First-principles data

r2SCAN+rVV10 gives metaboric acid (#29) a volumetric mass density of 2.68 g/cc, a signed distance to the hull of all other phases (positive above) of 35 meV/atom and a cohesive energy of the solid of 5.59 eV/atom. Experimentally, HBO2 (I, cubic, P-43n) has a density of 2.486 g/cm³.

r2SCAN predicts that Co2Cu3La (#65) has a volume of 15.1 Å³/atom.

r2SCAN predicts that AlN6Ta3 (#206) has a volume of 11.1 Å³/atom.

r2SCAN+U predicts that HfO4W (#2) has a volume of 13.5 Å³/atom.

r2SCAN+U predicts that Cu2GeO6Si (#59) has a maximum local magnetic moment of 0.73 Bohr magnetons, a saturation magnetization of 0.00 T and a ferromagnetic stabilization energy relative to the lowest competing magnetic order of -7 meV per magnetic atom.

r2SCAN gives Co4Mn4N16PSi7 (#1) a shear elastic modulus of 100 GPa and a Young modulus of 257 GPa.

r2SCAN+U+rVV10, by a search for non-collinear orders gives FeH4KO14P4 (#2) a total magnetic moment allowing for noncollinear order of 0.00 μB per formula unit.

r2SCAN+DMFT at 600 K with a fixed double counting gives CoS (P42/mnm) (double counting: fixed, bands: r2scan, kelvin: 600) a smaller of the magnetic-ion shares of the valence and conduction band edge states in DMFT, taken as 0 when no gap exists or a wide band sets it of 0.00 %.

r2SCAN gives AgF7Sr2 (#2) a total magnetic moment per atom of 0.00 Bohr magnetons per atom.

r2SCAN+rVV10 predicts that a distrontium nitride(0001) slab (#166) has a workfunction of 3.39 eV.

r2SCAN predicts that CuSi3 (#166) has a formation energy from the elements of 0.02 eV/atom.

G0W0 from r2SCAN, before the exciton gives AlFNaO4V (#15) a one-shot GW bandgap before subtracting the exciton binding energy of 5.97 eV.

r2SCAN gives O4Ru2Sr (#123) a volumetric mass density of 6.15 g/cc, a signed distance to the hull of all other phases (positive above) of 216 meV/atom, a cohesive energy of the solid of 5.18 eV/atom and a total DOS at the Fermi energy of 0.16 per eV per atom.

DD-RSH-CAM gives ScAlB2O6 (C2/c) a calculated smallest vertical gap relative to the band gap Eg, both from DD-RSH-CAM of 0.00 eV.

r2SCAN gives an AsLiMg(1 1 0) slab (#216) a surface energy of 0.75 J/m2.

G0W0 from HSE06 with spin-orbit coupling predicts that Cd8O7Te (#225) (start: HSE06) has an energy margin of the topological classification (G0W0) of 0.43 eV, an E_inv (G0W0, negative for inverted bands) of -0.65 eV and a persistent inversion energy in the single-shot GW approximation of -0.43 eV.

r2SCAN+U, by a search for non-collinear orders predicts that Fe5O7 (#8) has a total magnetic moment allowing for noncollinear order of 4.00 μB per formula unit.

r2SCAN predicts that BGe2Li2Ru2 (#107) has a volumetric mass density of 5.65 g/cc, a cohesive energy of the solid of 4.49 eV/atom and a total DOS at the Fermi energy of 0.281 per eV per atom.

r2SCAN gives La3SbSi3 (#12) a volume of 27.2 Å³/atom.

HSE06 predicts that B4BaC4Ca (#125) has a calculated energy band gap of 0.67 eV.

r2SCAN+rVV10 predicts that As2Ti5 (#65) has a volume of 16.1 Å³/atom.

r2SCAN predicts that potassium cyanide (#186) has a formation energy from the elements of -0.30 eV/atom. Experiment gives KCN (Fm-3m) a formation enthalpy of -112.5 kJ/mol (298 K).

r2SCAN gives Ni3O11Pb3 (#201) a volumetric mass density of 9.09 g/cc, a cohesive energy of the solid of 4.07 eV/atom and a total DOS at the Fermi energy of 0.388 per eV per atom.

r2SCAN gives Nb5Si2 (#69) a formation energy from the elements of -0.48 eV/atom.

r2SCAN+U gives KMnFe4O8 (P21/c) a volumetric mass density of 4.31 g/cc and a signed distance to the hull of all other phases (positive above) of 60 meV/atom.

r2SCAN+U gives V2MoO4 (P4122) a maximum local magnetic moment of 2.12 Bohr magnetons, a saturation magnetization of 0.29 T and a ferromagnetic stabilization energy relative to the lowest competing magnetic order of -157 meV per magnetic atom.

r2SCAN+U gives MnO3Zr (#73) a bulk modulus B0 of 156 GPa.

r2SCAN predicts that HMg2N2Sc (#160) has a volume of 11.6 Å³/atom.

r2SCAN+rVV10 predicts that Cr2PdRb2Te4 (#6) has a bulk modulus B0 of 36 GPa.

r2SCAN predicts that B6W (#12) has a volume of 8.4 Å³/atom.

r2SCAN+rVV10 predicts that Bi2GaLi3 (#72) has a formation energy from the elements of -0.38 eV/atom.

r2SCAN predicts that BeMg2O3 (#62) has a formation energy from the elements of -2.74 eV/atom.